compound	space group	case	theory	remark	result
CH$_3$OH* → CH$_3$O* + H* on ethylbenzene-precovered Mo(321) (1.2 molecules/nm²)	-	1.67 nm² cell, PhEt: ethylbenzene	harmonic transition-state theory on r2SCAN+rVV10//rev-vdW-DF2	the same calculation in rev-vdW-DF2 missed its lab check on clean surfaces' barriers	log10(k$_1$/s⁻¹), forward step, T = 200 °C 11.9; log10(k$_1$/s⁻¹), forward step, T = 300 °C 12.1; log10(k$_1$/s⁻¹), forward step, T = 400 °C 12.3; log10(k$_{rev}$/s⁻¹) at 300 °C, per site at unit coverages -6.5
tantalum mononitride (TaN)	P-6m2	rhodium impurity atoms dissolved, element-rich limits at μ$_i$ = μ$_i$(pure element) or where a vacancy formation energy reaches zero, other compounds neglected	PBEsol on r2SCAN geometries	the same calculation in r2SCAN missed its lab check	equilibrium E$_a$ for Ta-vacancy-assisted diffusion from the ground-state site, Ta-rich 6.50 eV; equilibrium activation energy Q for diffusion via N vacancies in the Ta-rich limit, measured from its lowest-energy site 8.49 eV; equilibrium activation energy Q for diffusion via Ta vacancies in the N-rich limit, measured from its lowest-energy site 3.83 eV; equilibrium E$_a$ for N-vacancy-assisted diffusion from the ground-state site, N-rich 16.49 eV
unpassivated (010) face of β-Ga$_2$O$_3$	-	ordered monolayer of the alcohol C18H38O (R-OH → RO* + H*, R = octadecyl, H* on a surface anion), packing density 4.37 molecules/nm², 3 per supercell	optB88-vdW on rev-vdW-DF2 geometries	not checked against measurements; the uncoated surface has a lower, rebuilt form	monolayer formation energy per molecule from the uncoated substrate and the vapor (negative values favorable) -3.86 eV
hydroxylated α-cristobalite SiO$_2$(101) (single silanols, 4.9 OH/nm²)	-	band of the torsion of OH bonded to Hf (mixed with the antisymmetric Zr-Cl stretch of Cl bonded to Zr; one mode per cell) at the reacting site after the step Hf-O-H* + ZrCl4 → Hf-O-ZrCl3* + HCl (earlier: HfCl4 binds at O-H and loses Cl as HCl, then H2O replaces the grafted group's Cl with OH, releasing HCl (three times)), slab model with a cell area of 1.6 nm²	r2SCAN+rVV10	not checked against measurements; the product may have lower forms; less sure, as it couples to atoms that were held	infrared intensity I$_⊥$ (per cell, field perpendicular to the surface plane) 11 km/mol
the reaction Rh(CH2CHCH2)(CO)2* → Rh(CH2CHCH)(CO)2* + H* on Si-terminated MnP-type RhSi(011) (axes b < a < c) precovered with 7.6 I per nm²	-	1.58 nm² cell	RPBE//rev-vdW-DF2	the layer rearranges into a higher form than its reference, and a lower one may exist; only an estimate, as no saddle converged; it binds differently on the clean surface	coverage-induced shift of the transition-state energy from its clean-surface value, both relative to the gas phase 4.95 eV
O-covered Rh(111) at a coverage of 16.1 O atoms/nm², starting from the clean surface	-	reaction 1/2 O2(g) → O(surface), in-plane supercell area: 0.75 nm2	rev-vdW-DF2//r2SCAN+rVV10	r2SCAN+rVV10 missed its lab check; r2SCAN+rVV10's magnetism here may be an artefact	ΔE$_r$ averaged over coverage from 0 to this value -1.35 eV; coverage-averaged reaction energy, 12.1 nm⁻² → this coverage -0.47 eV
amorphous InGaO_x (In/Ga = 2/1)	-	O atom (bonded to 2 In and 1 Ga at 1.95 to 2.13 Å), undefected host, quenched structure no. 7	r2SCAN with semicore states	such values missed their lab check; a learned potential made the glass	C_Q(¹⁷O) 4.64 MHz
SiO$_2$/Si(110)	-	O atom (bonded to 2 Si at 1.62 to 1.66 Å with an angle of 155°; 2.9 Å from the defect's centre; 0.4 Å into the amorphous SiO2 from the interface) at a Si dangling bond (backed by two O and one Si) with added NH2 (charge 0; 1.7 Å into the amorphous SiO2 from the interface) in a stack	HSE06 ΔSCF	atoms' shifts narrowly missed their lab check; one small model of the interface	O 1s CLS vs. the same atom with the defect absent 0.13 eV
wurtzite ZnO	P63mc	Cu on Zn's site next to Mg on Zn's site, charge 0, spin 1/2, about C1 symmetry, nucleus: O with 1 Cu at 1.89 Å and 3 Zn at 1.99 Å, 1.89 Å from the atom with the most spin	DD-PBE0 on HSE06 geometries	-	¹⁷O isotropic hyperfine coupling constant -39.1 MHz; axial component of the ¹⁷O hyperfine tensor, (A∥ − A$_{iso}$)/2 -17.8 MHz; nuclear quadrupole coupling constant of ¹⁷O -1.93 MHz; spin-up minus spin-down electron count in the atom's Voronoi cell 0.101 electrons
β-Si$_3$N$_4$(0001) (NH$_2$: 6.0 nm⁻², NH: 6.0 nm⁻²)	-	etch step (*N)2(*NH)Si(SH) + HF(g) + H2O(g) → (*N)2SiF(SH) + *NH2 + H2O(g) (HF breaking the Si-N back bond (to *NH), with H2O as the proton's relay), lateral cell size: 1.50 nm²	rev-vdW-DF2//r2SCAN+rVV10	r2SCAN+rVV10 missed its lab check on barriers; a higher saddle may lie on the way; a proton is already shared or passed in the adsorbed state; the path runs on past a lower adduct	E(TS) − E(adsorbed reactants) 2.24 eV; overall activation energy (maximum energy rise from any state to any later state, desorption included) 2.69 eV
bilayer of WSiGeN4 (N-Si-N-W-N-Ge-N from the bottom) in AbBcBbA BcCaCcB stacking	-	registry given bottom first, anions in caps	HSE06 on r2SCAN+rVV10 geometries	not checked against measurements	computed E$_g$ 1.80 eV
gaseous CaI2	-	name: calcium diiodide	binary-encounter-Bethe (BEB) theory on G0W0 levels//ωB97X-D3(BJ)	not checked against measurements	electron-impact ionisation rate coefficient for Maxwellian electrons at kT = 2 eV 1.2e-15 m³/s; electron-impact ionisation rate coefficient for Maxwellian electrons at kT = 3 eV 7.9e-15 m³/s; electron-impact ionisation rate coefficient for Maxwellian electrons at kT = 5 eV 4e-14 m³/s; electron-impact ionisation rate coefficient for Maxwellian electrons at kT = 10 eV 1.6e-13 m³/s
layered hexagonal (held flat) Al$_{0.75}$Sc$_{0.25}$N with As on 4.17% of the anion sites	-	stress-free, Al$_{36}$Sc$_{12}$N$_{46}$As$_2$ SQS supercell, one configuration	r2SCAN+rVV10	-	effective CN of Al 4.2; mean bond distance of Al to its bonded neighbours 1.960 Å; effective CN of Sc 4.6; mean bond distance of Sc to its bonded neighbours 2.121 Å; effective CN of N 4.3; mean bond distance of N to its bonded neighbours 1.990 Å
MFM capacitor at V = 0 (film: Pca21 HfO$_2$ (111), both electrodes: Ru (0001))	-	6 cation planes thick, hcp Ru strained to fit the film, abrupt single-domain model, polarization counted from cubic fluorite, polarized from bottom to top, with one O vacancy just above cation plane 4 from the bottom (by its place in the cubic fluorite), on a site that is fourfold in the bulk, one per 45 Å², neutral cell	RPBE on r2SCAN+rVV10 geometries	not checked against measurements	uncorrected vacancy formation energy referenced to O$_2$ at 0 K 5.65 eV
W(110)-(2×1) with 0.5 ML of O in threefold hollow sites	-	surface W atom (bonded to H, O and 10 W, and to S of the adsorbate; 1.1 Å below the adsorbate-free surface's top heavy atom) beside reacted EtSH (split into C2H5S (on W) and H (on W)), adsorbate coverage of 0.88 per nm²	RPBE ΔSCF on r2SCAN+rVV10 geometries	its lab check passed, but had no case like this; other products may be lower	W 4f7/2 core-level binding energy (CLBE, Fermi-level reference, aligned to one measured peak) 31.67 eV; W 4f7/2 BE shift from the substrate signal 0.28 eV
SiO$_2$/4H-SiC(1-100)	-	Si atom (bonded to 3 O at 1.59 to 1.91 Å and 1 C at 1.87 Å; 2.7 Å from the defect's centre; 0.7 Å into the amorphous SiO2 from the interface) at an O vacancy (charge +2; 0.3 Å into the amorphous SiO2 from the interface) in a stack	PBEsol ΔSCF on HSE06 geometries	atoms' shifts narrowly missed their lab check; one small model of the interface; the frozen core made Si's shifts 12% too large in test molecules; includes this model's interface dipole	ΔBE(Si 2p) vs. the interior average of defect-free 4H-SiC 3.19 eV; Si 2p core-level shift in the initial-state approximation, relative to the average for atoms inside the 4H-SiC in the absence of the defect 2.57 eV; core-hole relaxation contribution to the Si 2p chemical shift vs. the defect-free 4H-SiC interior average 0.62 eV